According to r²SCAN+rVV10, a bilayer of α-In2Se3 (fourfold side up) on α-In2Se3 (fourfold side down) with its upper layer shifted 5/12 of the cell's long diagonal from AbBcA AbCcA stacking (sites lettered from the bottom, anions in capitals, AbBcA BcAaB is at 1/3) (remark: not checked against measurements) has an energy relative to AbBcA BcAaB stacking of 11.54 meV per unit cell and a d_int (distance between the layers' facing atomic planes) of 3.097 Å.